First-principles data

We ran HSE06 on hexagonal K₆MgO₄ (space group P6₃mc, hexagonal) and found that its calculated minimum direct band gap is 3.09 eV, its crystallographic density D_x is 2.60 g/cm^3 and its energy relative to competing phases is -9 meV atom⁻¹. When tetragonal Mn₇ZnN₂ (space group P4/mmm, tetragonal) is calculated with optB86b-vdW, the maximum local magnetic moment is 2.76 μ_B, the μ_0M is 0.52 T and the magnitude of the spin polarisation of the Fermi-level density of states is 44 %. We ran r²SCAN on the (310) surface of Ta3Sb (space group Pm-3n) and found that its E_surf is 2.21 J m⁻². We ran r²SCAN on trigonal K₂Mg₂Si₂O₇ (space group P3̄1m, trigonal) and found that its crystallographic density D_x is 3.33 g/cm^3, its energy relative to competing phases is 12 meV atom⁻¹ and its cohesive energy (E_coh) is 5.46 eV per atom.